Within HSE06+D3, C12H8N2O4 (P-1) (at 4 GPa) is found to have a distance from N to its farthest first-shell neighbor of 1.336 Å and a ΔV/V of -14.80 %. Within DFT (r2SCAN), TaNbWMo (P4222) is found to have an E<sub>form</sub> of -0.12 eV/atom. Within hybrid DFT (HSE06), Ag2SiS3 (P21/c) is found to have a calculated electronic band gap of 2.57 eV. Within hybrid DFT (HSE06), Ta<sub>4</sub>Ir<sub>3</sub> (P6/mmm, hexagonal) is found to have a calculated electronic band gap of 0.00 eV. Within SevenNet-l3i5 (machine-learned potential), Nb<sub>7</sub>Ni (R-3m, rhombohedral) is found to have a VRH shear modulus G of 27.43 GPa, a Young's modulus (Voigt–Reuss–Hill average) of 78.23 GPa, a c<sub>11</sub> of 204.4 GPa, a c<sub>12</sub> of 154.3 GPa, a c<sub>13</sub> of 164.2 GPa and a c<sub>33</sub> of 213.2 GPa. PdAuAg2Ga6 (P2) was studied in SCAN, where its calculated electronic band gap equals 0.00 eV. Within rVV10, Ti<sub>2</sub>ZrMoTe<sub>8</sub> (P2/m, monoclinic) is found to have a ρ of 6.358 g/cm³, an average nearest-neighbour interatomic distance of 2.818 Å, a lattice parameter a of 6.661 Å, a lattice parameter b of 3.823 Å, a cell length c of 13.37 Å and a conventional-cell β of 90.16 °. Within PET-OMat-S (machine-learned potential), Ta2Pd2GeSi (Pmc21) is found to have an E<sub>form</sub> of -0.52 eV/atom. Within PET-MAD-S 1.6 (machine-learned potential), Li<sub>4</sub>CuBr<sub>5</sub> (R3m, rhombohedral) is found to have a K<sub>0</sub> of 25 GPa. Within DFT (r2SCAN), PtNi<sub>7</sub>Ge<sub>4</sub> (P-3m1, trigonal) is found to have a lattice parameter a of 4.003 Å, a cell length c of 10.35 Å, a ρ of 10.37 g/cm³ and an average nearest-neighbour interatomic distance of 2.389 Å. RhGa2 (P4/mmm) was studied in DFT (PBEsol) (remark: without LO-TO splitting), where its highest phonon wavenumber at q = 0 (without LO–TO splitting) equals 261 cm^-1. Within PET-OMat-S (machine-learned potential), CrTi<sub>5</sub>ZrN<sub>7</sub> (R3m, rhombohedral) (remark: without LO-TO splitting) is found to have a highest phonon wavenumber at q = 0 (without LO–TO splitting) of 585 cm^-1.